Simulation summary

BaCd3O4 [Pm-3m] / PBE / formation energy from the elements -1.21 eV per atom
BaPbBiSbS6 [Cm] / PBE / formation energy from the elements -0.58 eV per atom
Rb2FBr [P4/mbm] / PBEsol (remark: doubtful: it includes the strain energy of another functional's geometry) / formation energy from the elements -2.19 eV per atom
ordered In0.5Ga0.5As [P3m1] / r2SCAN / formation energy from the elements -0.38 eV per atom
ordered FeS0.5Se0.5 [P4mm] / PBE+D3(BJ) (remark: doubtful) / formation energy from the elements -0.43 eV per atom
In5GaSbPAs4 [Pm] / PBE / formation energy from the elements -0.20 eV per atom
Cd4HfSnO8 [P2/m] / PBE / formation energy from the elements -1.70 eV per atom
Ge2ZrTiO8 [P2] / PBE / formation energy from the elements -2.36 eV per atom